formula  space group  system  theory  remark  substitution energy [eV]
LiFeP  P4/nmm  Mn substituting for Fe, 1 in 8  vdW-DF  doubtful: it includes the strain energy of another functional's geometry  0.03
SnGeSiN4  Cc, monoclinic  Ga at the Sn position (Ga_Sn), 1 of 4 replaced  DFT (PBE)  doubtful: it includes the strain energy of another functional's geometry  -0.23
Zr3GeO8  I-42m, tetragonal  Ta at the Zr position (Ta_Zr) (4-fold site), 1 of 6 replaced  LAK  doubtful: it includes the strain energy of another functional's geometry  3.18
SnSi5C6  P3m1, trigonal  N at the C position (N_C) (site 2 of 6), 1 of 24 replaced  r2SCAN meta-GGA  -  0.14
TiNb2Mo4  Cm, monoclinic  Hf at the Nb position (Hf_Nb) (14-fold site), 1 of 8 replaced  DFT (PBE)  doubtful: it includes the strain energy of another functional's geometry  0.37
Ta2TiC3  C2/m, monoclinic  O at the C position (O_C) (next to 6 Ta), -0.75% biaxial strain in the (11-20) plane (cubic {110}), 1 in 12 substituted  SevenNet-l3i5 (machine-learned potential)  -  -1.17
Mo3S4SeTe  Cm  P substituting for S (site 1 of 4), 1 in 20  r²SCAN+D3(BJ)  -  1.70
CaCdGeP2  P63mc, hexagonal  Au at the Cd position (Au_Cd), 1 of 6 replaced  MACE-MPA-0 (machine-learned potential)  -  0.44